First-principles data

We ran PET-MAD-S 1.6+D3(BJ) (machine-learned potential) on rhombohedral Zr<sub>2</sub>IrAuSn<sub>2</sub> (R3m, #160) and found that its formation enthalpy is -0.82 eV atom⁻¹.